[HSE06 on r2SCAN geometries] amorphous In-Ga-Zn oxide (In:Ga:Zn = 1:4:1), Ga atom (bonded to 5 O at 1.88 to 2.11 Å), defect-free, quenched sample 7 (remark: such values missed their lab check; a learned potential made the glass): C_Q(⁷¹Ga) = -7.8 MHz
[LAK on r2SCAN geometries] amorphous ternary oxide containing gallium and zinc in a mole ratio of 5 to 1, Ga atom (bonded to 5 O; to 4 O without the defect; 3.47 Å from the defect) at an O vacancy holding one H (charge -1; as H on metal; the missing O was bonded to 3 Ga; nearest metals Ga at 1.8 Å, Ga at 1.8 Å, Ga at 1.9 Å, Zn at 3.6 Å and Ga at 3.6 Å) (remark: such values missed their lab check; a learned potential made the glass; metals trap two of the electrons): C_Q(⁷¹Ga) = -8.9 MHz
[r2SCAN] amorphous ternary oxide containing indium and gallium in a mole ratio of 1 to 5, Ga atom (bonded to 4 O; 3.86 Å from the defect) at an O vacancy holding one H (charge +1; as H on metal; the missing O was bonded to 3 Ga; nearest metals Ga at 1.5 Å, Ga at 1.9 Å, Ga at 3.4 Å, Ga at 3.6 Å and Ga at 3.6 Å) (remark: such values missed their lab check; a learned potential made the glass; includes a lasting rearrangement of the glass): C_Q(⁷¹Ga) = 22.7 MHz, asymmetry parameter η of the electric field gradient tensor = 0.60
[r2SCAN] amorphous ternary oxide containing indium and gallium in a mole ratio of 1 to 2, Ga atom (bonded to 4 O; 3.28 Å from the defect) at an O vacancy (charge 0; the missing O was bonded to 2 In and 1 Ga; nearest metals In at 1.6 Å, Ga at 1.8 Å, In at 2.7 Å, Ga at 3.0 Å and Ga at 3.3 Å) (remark: such values missed their lab check; a learned potential made the glass; the sign means little, as η is near 1): C_Q(⁷¹Ga) = -15.0 MHz, asymmetry parameter η of the electric field gradient tensor = 0.90
[r2SCAN] amorphous In-Ga-Zn oxide (In:Ga:Zn = 2:3:1), Ga atom (bonded to 5 O at 1.87 to 2.12 Å), defect-free, quenched sample 4 (remark: such values missed their lab check; a learned potential made the glass): C_Q(⁷¹Ga) = 12.5 MHz, asymmetry parameter η of the electric field gradient tensor = 0.12
[r2SCAN] amorphous ternary oxide containing gallium and zinc in a mole ratio of 2 to 1, Ga atom (bonded to 4 O; 3.53 Å from the defect) at an O vacancy with one H 2.0 Å away (charge -1; as H on metal; the missing O was bonded to 2 Ga and 2 Zn; the metals nearest to the vacant site are Ga at 1.5 Å, Zn at 1.6 Å, Ga at 2.0 Å, Zn at 2.7 Å and Zn at 2.8 Å) (remark: such values missed their lab check; a learned potential made the glass; metals trap two of the electrons): C_Q(⁷¹Ga) = -22.0 MHz, asymmetry parameter η of the electric field gradient tensor = 0.12
[r2SCAN] Ga2O3 (amorphous), Ga atom (bonded to 4 O; to 5 O without the defect; 2.46 Å from the defect) at interstitial H (charge -1; as H on metal; nearest metals Ga at 1.5 Å, Ga at 2.5 Å, Ga at 2.8 Å, Ga at 3.0 Å and Ga at 3.2 Å) (remark: such values missed their lab check; a learned potential made the glass; usually not the lowest form at this charge; includes a lasting rearrangement of the glass): C_Q(⁷¹Ga) = 17.9 MHz, asymmetry parameter η of the electric field gradient tensor = 0.64